| Formula | Symmetry | Functional | Remark | ΔH$_{f}$ [eV atom⁻¹] | measured |
|---|---|---|---|---|---|
| ordered SrTi$_{0.5}$Hf$_{0.5}$O$_{3}$ | P4/mmm | GGA-PBEsol | - | -3.4 | - |
| HfTiSe4 | Cmmm | GGA-PBEsol | - | -1.1 | - |
| Ni2BiBr | P-4m2 | GGA-PBE | - | 0.2 | - |
| TaNbN | P4/nmm | GGA-PBEsol | doubtful: it includes the strain energy of another functional's geometry | -0.8 | - |
| PbMnTi$_{2}$O$_{6}$ | P4/mmm | GGA-PBE | doubtful: it includes the strain energy of another functional's geometry | -2.2 | - |
| ZrTiI8 | P2 | LDA | - | -1.2 | - |
| wurtzite CdS | P6$_{3}$mc | MACE-MPA-0 (machine-learned potential) | doubtful: it includes the strain energy of another functional's geometry | -0.6 | formation enthalpy = -161.9 kJ/mol (greenockite, 298.15 K) |
| HfTaC$_{2}$ | P4/mmm | GGA-PBE | - | -0.8 | - |
| CuPt-ordered InAs$_{0.5}$Sb$_{0.5}$ | - | PET-OMAD-S (machine-learned potential) | - | -0.1 | - |
| CsHgAs3O6 | R3 | r²SCAN | - | -1.2 | - |
| WNbSiGe | Pmm2 | PET-OMAD-S (machine-learned potential) | - | -0.2 | - |
| CrSi$_{2}$ | Fm$\bar{3}$m | MACE-MPA-0 (machine-learned potential) | - | 0.2 | CrSi2 (P6222): formation enthalpy = -80 kJ/mol (298 K) |
| ordered Ba$_{0.5}$Sr$_{0.5}$Zr$_{0.5}$Ti$_{0.5}$O$_{3}$ | Pmmm | WC | - | -3.4 | - |
| Pr$_{2}$Ni$_{5}$B$_{4}$ | C2/m | GGA-PBE | - | -0.5 | - |
| TiSiC$_{2}$ | P3m1 | r²SCAN | doubtful: it includes the strain energy of another functional's geometry | -0.3 | - |
| NiAg$_{11}$Sn$_{3}$Sb | Pm | MACE-MPA-0 (machine-learned potential) | - | 0.0 | - |